DFT results

1. niobium(IV) carbide (NbC) in Fm3̄m, vacancy-assisted Ir migration, substituting for C, as a complex with a vacant C site: r2SCAN (remark: not checked against measurements; activation energies built on it missed their lab check) migration barrier in all three dimensions 2.73 eV, peak energy of the highest impurity–vacancy exchange step, measured from the most strongly bound impurity–vacancy pair 1.73 eV
2. rhodium monosilicide (RhSi) in Pnma, Na interstitial migration, lattice parameters b < a < c: RPBE on r2SCAN geometries (remark: not checked against measurements) activation energy for migration in the [010] direction 1.11 eV, migration barrier within the (100) plane 1.32 eV, migration barrier in all three dimensions 1.36 eV, highest saddle-point energy along the Na diffusion path relative to bulk Na 5.50 eV, true interstitial energy above the ground-state configuration on a host lattice site 0.19 eV, activation energy for migration as a true interstitial, with no stop on a host atom's site 1.13 eV
3. Ti₂CN in I4₁/amd, Be interstitial migration, chemically ordered alloy: optB86b-vdW on r2SCAN geometries (remark: not checked against measurements) activation energy for migration in the [100] direction 1.77 eV, migration barrier in all three dimensions 1.90 eV, highest saddle-point energy along the Be diffusion path relative to bulk Be 4.99 eV
4. dititanium nitride (Ti₂N) in P4₂/mnm, Cr interstitial migration: optB86b-vdW on r2SCAN geometries (remark: not checked against measurements; a lower path may be missing) activation energy for migration in the [001] direction 0.22 eV, upper bound on the migration barrier for three-dimensional diffusion 2.13 eV, highest saddle-point energy along the Cr diffusion path relative to bulk Cr 4.50 eV
5. diffusion of the Ru vacancy along the coincidence interface of RuAl(110) with O-terminated α-quartz SiO2(0001), 10:6 surface unit cells, twist angle 0°, in-plane strain in SiO₂ of 1.1% and -1%: PBEsol (remark: the same calculation in r2SCAN missed its lab check; an idealized interface; not relaxed in its magnetic state; the interface was relaxed in a higher electronic state) migration barrier E_m, [001] direction 5.07 eV
6. diffusion of the interstitial C along the coincidence interface of Al3Sc(111) with Ti(0001), near-coincidence match 1:4, rotated through 0°, Ti layer strained in plane by -1.6% and -1.6%: RPBE (remark: the same calculation in r2SCAN missed its lab check; an idealized interface; the defect probably lies lower away from the interface) migration barrier E_m, [101̄] direction 1.13 eV, migration barrier E_m, [1̄21̄] direction 1.13 eV, lowest activation energy for migration along the boundary minus that in the bulk -0.62 eV, migration barrier in the easiest direction minus the bulk's, plus the segregation energy -1.91 eV
7. boundary diffusion of interstitial B along the [001]-axis Σ5 (310) symmetric tilt grain boundary in CsCl-type NiAl: PBEsol (remark: not checked against measurements) migration barrier E_m, [001] direction 0.95 eV, migration barrier E_m, [13̄0] direction 2.92 eV, lowest activation energy for migration along the boundary minus that in the bulk 0.79 eV, migration barrier in the easiest direction minus the bulk's, plus the segregation energy -2.74 eV
8. vanadium mononitride (VN) in P6̄m2, vacancy-assisted Pd migration, substituting for N, as a complex with a vacant N site: r2SCAN (remark: not checked against measurements; an upper bound; activation energies built on it missed their lab check) migration barrier within the (001) plane 3.57 eV, upper bound on the migration barrier for three-dimensional diffusion 3.88 eV, peak energy of the highest impurity–vacancy exchange step, measured from the most strongly bound impurity–vacancy pair 1.07 eV
9. TiAlN₂ in I4₁/amd, In interstitial migration, chemically ordered alloy: RPBE on r2SCAN geometries (remark: not checked against measurements) migration barrier in all three dimensions 2.79 eV, highest saddle-point energy along the In diffusion path relative to bulk In 14.84 eV
10. Ni₅Al₃ in Cmmm, Al self-interstitial, in the setting with a < b: PBEsol (remark: the same calculation in r2SCAN missed its lab check on diffusion in compounds; its lowest form is Al on Ni's site plus Ni interstitial; a lower path may exist; the path runs obliquely to this direction) b-axis migration barrier 1.52 eV, activation energy for diffusion along b (formation + migration), stoichiometric crystal at 300 °C 5.46 eV
11. diffusion of the pair of substitutional Al and a vacancy on Si sites along the (114)[1-10] symmetric tilt grain boundary in C11b WSi2: r2SCAN (remark: not checked against measurements) migration barrier E_m, [11̄0] direction 1.80 eV, migration barrier E_m, [221̄] direction 3.13 eV, lowest activation energy for migration along the boundary minus that in the bulk 1.14 eV, migration barrier in the easiest direction minus the bulk's, plus the segregation energy -0.86 eV
12. Ti adatom on TiSi₂(011) (C54 phase, Si-terminated), top atoms shifted to the lowest form found in the cut's own cell, with a the shortest axis and c the longest: r2SCAN (remark: this method missed its lab check on pure metals' adatoms; its lowest form is Si vacancy plus Si adatom plus Ti adatom; a lower path may exist; a lower form of the defect may exist; uses lower magnetic states in which it wasn't relaxed; this form of the face wouldn't be stable in equilibrium) hopping barrier along [1̄00] 1.57 eV, energy difference ΔE (saddle point minus unreconstructed defect) for the [1̄00] migration path 1.29 eV, energy barrier to migration at right angles to [1̄00] 1.61 eV, energy barrier for migration transverse to [1̄00] from the lowest metastable minimum on the path 1.33 eV
13. niobium disilicide (NbSi₂) in P6₂22, Be interstitial migration: optB86b-vdW on r2SCAN geometries (remark: not checked against measurements) activation energy for migration in the [100] direction 1.67 eV, migration barrier in all three dimensions 1.99 eV, highest saddle-point energy along the Be diffusion path relative to bulk Be 2.92 eV
14. rock-salt TaC in Fm-3m, Cu migration by the vacancy mechanism, path: the lowest for long-range travel, on Ta's site, paired with a vacancy of Ta: r2SCAN (remark: not checked against measurements) E_m 3.99 eV
15. diffusion of the interstitial H along the coincidence interface of C54 TiSi2(001) with two sheets of graphene, matched at 1:4 surface cells, rotated by 0.1°, graphene strained by -2.8% and -3.4%, with a the shortest axis and c the longest: rev-vdW-DF2 (remark: the same calculation in r2SCAN missed its lab check; an idealized interface) migration barrier E_m, [110] direction 0.76 eV, E_m (in-plane, ⊥ [110]) 0.76 eV, lowest activation energy for migration along the boundary minus that in the bulk 0.35 eV, migration barrier in the easiest direction minus the bulk's, plus the segregation energy -0.33 eV
16. ruthenium monoaluminide (RuAl) in Pm3̄m, vacancy-assisted Sb migration, substituting for Al, as a complex with a vacant Al site: PBEsol on r2SCAN geometries (remark: not checked against measurements; a structure wasn't relaxed in its final electronic state; activation energies built on it missed their lab check) migration barrier in all three dimensions 3.42 eV, peak energy of the highest impurity–vacancy exchange step, measured from the most strongly bound impurity–vacancy pair 3.42 eV